Calculated properties

crystal; space group; functional; remark; ΔH_f [eV per atom]
ordered Hf₀.₅Zr₀.₅O₂; No. 65; MACE-MPA-0+D3(BJ) (machine-learned potential); -; -3.6
BaCdH₄F₈; No. 22; DFT-LDA; doubtful: it includes the strain energy of another functional's geometry; -2.5
MoCu₈; No. 139; r2SCAN meta-GGA; doubtful: it includes the strain energy of another functional's geometry; 0.2
SrHgF4; Cmcm; SOGGA; doubtful: it includes the strain energy of another functional's geometry; -2.5
Sc₂MnNi₃; No. 65; DFT (PBEsol); -; -0.3
Ta₂SnS₄Se₂; No. 156; HSE06+D3(BJ); doubtful: it includes the strain energy of another functional's geometry; -0.8
Ni₂InSn₃; No. 224; r²SCAN+rVV10; -; -0.2
Mn₂CrGeS₆; No. 146; MACE-MPA-0 (machine-learned potential); -; -0.5
Ti₅Ru₆Al; No. 71; DFT (PBEsol); -; -0.8
CrN₂; No. 194; PET-OMat-S (machine-learned potential); -; -0.4
Ni₃Zn₃Ga₂; No. 47; DFT (PBEsol); -; -0.3
Bi₄Zr₃O₁₂; No. 139; MACE-MPA-0+D3(BJ) (machine-learned potential); -; -2.3